Calculated properties

compound & space group & case & method & remark & result \\
\hline
Si–N scission of a water-solvated silicon nitride cluster (Si(NH$_{2}$)$_{3}$-NHSiH$_{3}$) by H$_{3}$PO$_{4}$ in combination with the H$_{3}$O⁺ cation & - & 3 more waters included explicitly, 1 mol dm⁻³ etchant with its components already associated, proceeds associatively & ωB97M-V/C-PCM//B3LYP-D4 & this method missed its lab check & Gibbs energy of the product complex relative to the separated reactants (25 °C) -112.7 kJ/mol \\
the reaction cyclo[CH(SiH3)CHCHCHCH]* → cyclo[CH(SiH2)CHCHCHCH]* + H* on Si/Ti-terminated Ti5Si3(0001) & - & - & rev-vdW-DF2 & the program warned about an electronic state; it probably has a faster way to split & Si-H distance in the transition state (breaking bond) 1.91 Å; magnitude of the transition state's imaginary frequency (rigid slab) 209 cm-1; zero-point correction to the forward barrier -0.06 eV \\
amorphous Ta2O5 & - & one Ne atom, at one cell's bottleneck, in a ring of 5 Ta and 5 O atoms, centred 1.49 Å from the nearest atom of the undisturbed glass, closest contact Ne to O 2.24 Å & r²SCAN+rVV10 & not checked against measurements; a learned potential made the glass; bonds of the glass change; the barrier is only a lower bound for its path; the top is approximate, as no saddle converged & barrier to permeation (highest point of the easiest path through the glass, relative to the free gas) 1.59 eV; barrier to diffusion (highest point of the easiest path through the glass, relative to the lowest site) 1.79 eV; zero-point correction to the barrier to permeation 0.04 eV \\
rhodium silicide (RhSi) & Pnma, No. 62 & C interstitial, another low-energy site, C with 1 Si and 3 Rh neighbors, 1.50 Å from the nearest ideal Si lattice position & r²SCAN & - & vibrational energy ħω of C in the fixed host (lowest of three modes) 60 meV; vibrational energy ħω of C in the fixed host (middle of three modes) 66 meV; vibrational energy ħω of C in the fixed host (highest of three modes) 96 meV \\